First-principles data

Task: estimate the HSE06 ΔSCF on r²SCAN+rVV10 geometries result for a surface O atom (bonded to Si, and to Hf of the adsorbate; 0.7 Å below the adsorbate-free surface's top heavy atom) beside reacted Hf(OEt)4 (split into C6H15HfO3 (on O) and C2H5O (on Si)) on a-SiO2 functionalized with OH at 4.1 groups/nm² (θ = 0.34 nm⁻²) (remark: its lab check passed, but had no case like this; one small patch, and a learned potential made the glass; the surface is metastable, as it has a lower form; other products may be lower).
Answer: O 1s XPS peak position on a binding-energy scale zeroed at the adsorbate-free surface's vacuum level and calibrated with one measured line 536.15 eV and O 1s binding energy shift relative to the substrate peak -2.02 eV